Compound, System, Method, Density of states within about 0.2 eV of the Fermi level [states/eV per atom]
IrCu3Al6, "(11-20) film, ~8 Å thick, outermost Al replaced by Ga", GGA-PBEsol, 0.273